{"compound": "cubic C", "space_group": "#227", "system": "substitutional Pt (Pt_C), q = -1, S = 3/2, without phonon–carrier scattering, n_def = 1×10²⁰ cm⁻³", "method": "r2SCAN + T-matrix and Boltzmann transport", "remark": "this method missed its lab check on dopants that give free carriers; leaves out scattering by the defect's spin or reorientation", "avg. phonon-defect scattering rate (ΔM only, f = 4 THz) [ns⁻¹]": 33, "avg. phonon-defect scattering rate (ΔM only, f = 6 THz) [ns⁻¹]": 1600, "avg. phonon-defect scattering rate (ΔM only, f = 8 THz) [ns⁻¹]": 210, "avg. phonon-defect scattering rate (ΔM only, f = 12 THz) [ns⁻¹]": 73, "avg. phonon-defect scattering rate (ΔM only, f = 16 THz) [ns⁻¹]": 53, "avg. phonon-defect scattering rate (ΔM only, f = 24 THz) [ns⁻¹]": 76}
{"compound": "AlN", "system": "substitutional Mn impurity at the Al site (Mn_Al), q = +2, S = 2/2, without phonon–carrier scattering, n_def = 1×10²⁰ cm⁻³", "method": "HSE06 (partly with r2SCAN force constants) + T-matrix and Boltzmann transport", "remark": "the same calculation in r2SCAN missed its lab check on dopants that give free carriers; leaves out scattering by the defect's spin or reorientation", "avg. phonon-defect scattering rate (ΔM only, f = 2 THz) [ns⁻¹]": 0.14, "avg. phonon-defect scattering rate (ΔM only, f = 3 THz) [ns⁻¹]": 0.83, "avg. phonon-defect scattering rate (ΔM only, f = 4 THz) [ns⁻¹]": 3.5, "avg. phonon-defect scattering rate (ΔM only, f = 6 THz) [ns⁻¹]": 51, "avg. phonon-defect scattering rate (ΔM only, f = 8 THz) [ns⁻¹]": 51, "avg. phonon-defect scattering rate (ΔM only, f = 12 THz) [ns⁻¹]": 40}
{"compound": "bixbyite In2O3", "space_group": "#206", "system": "substitutional Fe impurity at the In site (Fe_In), indium site of point symmetry S6, charge-neutral, total spin moment 5 μB per defect, defect density 1e20 cm⁻³", "method": "r2SCAN + T-matrix and Boltzmann transport", "remark": "this method missed its lab check; leaves out scattering by the defect's spin or reorientation", "avg. phonon-defect scattering rate (ΔM only, f = 0.5 THz) [ns⁻¹]": 0.0041, "avg. phonon-defect scattering rate (ΔM only, f = 1 THz) [ns⁻¹]": 0.062, "avg. phonon-defect scattering rate (ΔM only, f = 1.5 THz) [ns⁻¹]": 0.32, "avg. phonon-defect scattering rate (ΔM only, f = 2 THz) [ns⁻¹]": 1.1, "avg. phonon-defect scattering rate (ΔM only, f = 3 THz) [ns⁻¹]": 10, "avg. phonon-defect scattering rate (ΔM only, f = 4 THz) [ns⁻¹]": 23}
{"compound": "rhombohedral GaInZnO4", "space_group": "#160", "system": "substitutional Be impurity at the Ga site (Be_Ga), ordered approximant, net defect charge -1 e, 1×10²⁶ defects/m³, e-ph scattering omitted", "method": "HSE06 (partly with r2SCAN force constants) + T-matrix and Boltzmann transport", "remark": "the same calculation in r2SCAN missed its lab check on dopants that give free carriers; the real, disordered material conducts heat much less well", "avg. phonon-defect scattering rate (ΔM only, f = 0.5 THz) [ns⁻¹]": 0.0040, "avg. phonon-defect scattering rate (ΔM only, f = 1 THz) [ns⁻¹]": 0.059, "avg. phonon-defect scattering rate (ΔM only, f = 1.5 THz) [ns⁻¹]": 0.29, "avg. phonon-defect scattering rate (ΔM only, f = 2 THz) [ns⁻¹]": 0.79, "avg. phonon-defect scattering rate (ΔM only, f = 3 THz) [ns⁻¹]": 1.1, "avg. phonon-defect scattering rate (ΔM only, f = 4 THz) [ns⁻¹]": 4.1}
{"compound": "sapphire (Al2O3)", "system": "substitutional La impurity at the Al site (La_Al), neutral, La relaxed off-center, defect concentration 1 × 10²⁰ cm⁻³", "method": "r2SCAN + T-matrix and Boltzmann transport", "remark": "this method missed its lab check", "avg. phonon-defect scattering rate (ΔM only, f = 2 THz) [ns⁻¹]": 1.8, "avg. phonon-defect scattering rate (ΔM only, f = 3 THz) [ns⁻¹]": 18, "avg. phonon-defect scattering rate (ΔM only, f = 4 THz) [ns⁻¹]": 220, "avg. phonon-defect scattering rate (ΔM only, f = 6 THz) [ns⁻¹]": 120, "avg. phonon-defect scattering rate (ΔM only, f = 8 THz) [ns⁻¹]": 75, "avg. phonon-defect scattering rate (ΔM only, f = 12 THz) [ns⁻¹]": 43}
{"compound": "rutile GeO2", "space_group": "#136", "system": "substitutional Cl impurity at the O site (Cl_O), charge state +1, free-carrier scattering neglected, defect concentration 1 × 10²⁰ cm⁻³", "method": "HSE06 (partly with r2SCAN force constants) + T-matrix and Boltzmann transport", "remark": "the same calculation in r2SCAN missed its lab check on dopants that give free carriers; rough, as an atom is too loosely held to be harmonic", "avg. phonon-defect scattering rate (ΔM only, f = 1.5 THz) [ns⁻¹]": 0.011, "avg. phonon-defect scattering rate (ΔM only, f = 2 THz) [ns⁻¹]": 0.035, "avg. phonon-defect scattering rate (ΔM only, f = 3 THz) [ns⁻¹]": 0.18, "avg. phonon-defect scattering rate (ΔM only, f = 4 THz) [ns⁻¹]": 0.60, "avg. phonon-defect scattering rate (ΔM only, f = 6 THz) [ns⁻¹]": 11, "avg. phonon-defect scattering rate (ΔM only, f = 8 THz) [ns⁻¹]": 28}
{"compound": "c-BN", "system": "substitutional W impurity at the B site (W_B), charge state q = 0, spin S = 1/2, defect density 1×10²⁰ cm⁻³", "method": "HSE06 (partly with r2SCAN force constants) + T-matrix and Boltzmann transport", "remark": "the same calculation in r2SCAN missed its lab check; leaves out scattering by the defect's spin or reorientation; from a small supercell, whose images affect the defect strongly; the force constants are rough", "avg. phonon-defect scattering rate (ΔM only, f = 3 THz) [ns⁻¹]": 8.7, "avg. phonon-defect scattering rate (ΔM only, f = 4 THz) [ns⁻¹]": 71, "avg. phonon-defect scattering rate (ΔM only, f = 6 THz) [ns⁻¹]": 660, "avg. phonon-defect scattering rate (ΔM only, f = 8 THz) [ns⁻¹]": 120, "avg. phonon-defect scattering rate (ΔM only, f = 12 THz) [ns⁻¹]": 57, "avg. phonon-defect scattering rate (ΔM only, f = 16 THz) [ns⁻¹]": 55}
{"compound": "4H-SiC", "system": "substitutional Ag impurity at the C site (Ag_C), 4H structure, h site of the C sublattice, defect charge +3, 1 × 10^20 defects per cm³, scattering by free carriers omitted", "method": "r2SCAN + T-matrix and Boltzmann transport", "remark": "this method missed its lab check on dopants that give free carriers", "avg. phonon-defect scattering rate (ΔM only, f = 2 THz) [ns⁻¹]": 1.1, "avg. phonon-defect scattering rate (ΔM only, f = 3 THz) [ns⁻¹]": 7.9, "avg. phonon-defect scattering rate (ΔM only, f = 4 THz) [ns⁻¹]": 50, "avg. phonon-defect scattering rate (ΔM only, f = 6 THz) [ns⁻¹]": 350, "avg. phonon-defect scattering rate (ΔM only, f = 8 THz) [ns⁻¹]": 85, "avg. phonon-defect scattering rate (ΔM only, f = 12 THz) [ns⁻¹]": 74}
{"compound": "GaN", "system": "substitutional Bi impurity at the Ga site (Bi_Ga), neutral charge state, defect density 1×10²⁰ cm⁻³", "method": "PBEsol (partly with r2SCAN force constants) + T-matrix and Boltzmann transport", "remark": "the same calculation in r2SCAN missed its lab check", "avg. phonon-defect scattering rate (ΔM only, f = 1 THz) [ns⁻¹]": 0.23, "avg. phonon-defect scattering rate (ΔM only, f = 1.5 THz) [ns⁻¹]": 1.5, "avg. phonon-defect scattering rate (ΔM only, f = 2 THz) [ns⁻¹]": 7.7, "avg. phonon-defect scattering rate (ΔM only, f = 3 THz) [ns⁻¹]": 160, "avg. phonon-defect scattering rate (ΔM only, f = 4 THz) [ns⁻¹]": 56, "avg. phonon-defect scattering rate (ΔM only, f = 6 THz) [ns⁻¹]": 33}
{"compound": "wurtzite InN", "space_group": "P63mc", "system": "P on N's site, neutral, 1e20 defects/cm³", "method": "HSE06 (partly with r2SCAN force constants) + T-matrix and Boltzmann transport", "remark": "the same calculation in r2SCAN missed its lab check", "avg. phonon-defect scattering rate (ΔM only, f = 0.5 THz) [ns⁻¹]": 0.00039, "avg. phonon-defect scattering rate (ΔM only, f = 1 THz) [ns⁻¹]": 0.0061, "avg. phonon-defect scattering rate (ΔM only, f = 1.5 THz) [ns⁻¹]": 0.031, "avg. phonon-defect scattering rate (ΔM only, f = 2 THz) [ns⁻¹]": 0.10, "avg. phonon-defect scattering rate (ΔM only, f = 3 THz) [ns⁻¹]": 0.76, "avg. phonon-defect scattering rate (ΔM only, f = 4 THz) [ns⁻¹]": 0.50}
{"compound": "rutile SnO2", "space_group": "P42/mnm", "system": "Mo on Sn's site, charge +2, no free-carrier scattering, 1e20 defects/cm³", "method": "PBEsol (partly with r2SCAN force constants) + T-matrix and Boltzmann transport", "remark": "the same calculation in r2SCAN missed its lab check on dopants that give free carriers; the change in the bonds probably reaches beyond the atoms calculated", "avg. phonon-defect scattering rate (ΔM only, f = 1.5 THz) [ns⁻¹]": 0.037, "avg. phonon-defect scattering rate (ΔM only, f = 2 THz) [ns⁻¹]": 0.14, "avg. phonon-defect scattering rate (ΔM only, f = 3 THz) [ns⁻¹]": 1.6, "avg. phonon-defect scattering rate (ΔM only, f = 4 THz) [ns⁻¹]": 4.7, "avg. phonon-defect scattering rate (ΔM only, f = 6 THz) [ns⁻¹]": 3.9, "avg. phonon-defect scattering rate (ΔM only, f = 8 THz) [ns⁻¹]": 6.0}
{"compound": "wurtzite ZnO", "space_group": "P63mc", "system": "Na on Zn's site, charge -1, no free-carrier scattering, 1e20 defects/cm³", "method": "HSE06 (partly with r2SCAN force constants) + T-matrix and Boltzmann transport", "remark": "the same calculation in r2SCAN missed its lab check on dopants that give free carriers; the longest shear waves are probably too slow", "avg. phonon-defect scattering rate (ΔM only, f = 0.5 THz) [ns⁻¹]": 0.0045, "avg. phonon-defect scattering rate (ΔM only, f = 1 THz) [ns⁻¹]": 0.064}
{"compound": "bromellite (BeO)", "system": "substitutional Cl impurity at the O site (Cl_O), charge state +1, free-carrier scattering neglected, defect concentration 1 × 10²⁰ cm⁻³", "method": "HSE06 (partly with r2SCAN force constants) + T-matrix and Boltzmann transport", "remark": "the same calculation in r2SCAN missed its lab check on dopants that give free carriers", "avg. phonon-defect scattering rate (ΔM only, f = 3 THz) [ns⁻¹]": 0.25, "avg. phonon-defect scattering rate (ΔM only, f = 4 THz) [ns⁻¹]": 0.89, "avg. phonon-defect scattering rate (ΔM only, f = 6 THz) [ns⁻¹]": 6.9, "avg. phonon-defect scattering rate (ΔM only, f = 8 THz) [ns⁻¹]": 43, "avg. phonon-defect scattering rate (ΔM only, f = 12 THz) [ns⁻¹]": 47, "avg. phonon-defect scattering rate (ΔM only, f = 16 THz) [ns⁻¹]": 51}
{"compound": "MgO", "system": "substitutional C impurity at the O site (C_O), charge state -2, free-carrier scattering neglected, defect concentration 1 × 10²⁰ cm⁻³", "method": "r2SCAN + T-matrix and Boltzmann transport", "remark": "this method missed its lab check on dopants that give free carriers", "avg. phonon-defect scattering rate (ΔM only, f = 2 THz) [ns⁻¹]": 0.0022, "avg. phonon-defect scattering rate (ΔM only, f = 3 THz) [ns⁻¹]": 0.010, "avg. phonon-defect scattering rate (ΔM only, f = 4 THz) [ns⁻¹]": 0.030, "avg. phonon-defect scattering rate (ΔM only, f = 6 THz) [ns⁻¹]": 0.12, "avg. phonon-defect scattering rate (ΔM only, f = 8 THz) [ns⁻¹]": 0.18, "avg. phonon-defect scattering rate (ΔM only, f = 12 THz) [ns⁻¹]": 8.1}
{"compound": "Si", "system": "substitutional F (F_Si), charge-neutral, 1 unpaired spin, F relaxed off-center to an interstitial-like position next to a vacancy, 1 × 10²⁰ defects per cm³", "method": "HSE06 (partly with r2SCAN force constants) + T-matrix and Boltzmann transport", "remark": "the same calculation in r2SCAN missed its lab check; leaves out scattering by the defect's spin or reorientation; rough, as its spin state depends on the k-points; rough, as an atom is too loosely held to be harmonic", "avg. phonon-defect scattering rate (ΔM only, f = 1 THz) [ns⁻¹]": 0.0027, "avg. phonon-defect scattering rate (ΔM only, f = 1.5 THz) [ns⁻¹]": 0.014, "avg. phonon-defect scattering rate (ΔM only, f = 2 THz) [ns⁻¹]": 0.048, "avg. phonon-defect scattering rate (ΔM only, f = 3 THz) [ns⁻¹]": 0.34, "avg. phonon-defect scattering rate (ΔM only, f = 4 THz) [ns⁻¹]": 2.2, "avg. phonon-defect scattering rate (ΔM only, f = 6 THz) [ns⁻¹]": 6.7}
{"compound": "zinc-blende BP", "space_group": "F-43m", "system": "As on B's site, neutral, 1e20 defects/cm³", "method": "r2SCAN + T-matrix and Boltzmann transport", "remark": "this method missed its lab check; rough, as its electronic state depends on the k-points", "avg. phonon-defect scattering rate (ΔM only, f = 1.5 THz) [ns⁻¹]": 0.16, "avg. phonon-defect scattering rate (ΔM only, f = 2 THz) [ns⁻¹]": 0.58, "avg. phonon-defect scattering rate (ΔM only, f = 3 THz) [ns⁻¹]": 4.3, "avg. phonon-defect scattering rate (ΔM only, f = 4 THz) [ns⁻¹]": 27, "avg. phonon-defect scattering rate (ΔM only, f = 6 THz) [ns⁻¹]": 250, "avg. phonon-defect scattering rate (ΔM only, f = 8 THz) [ns⁻¹]": 84}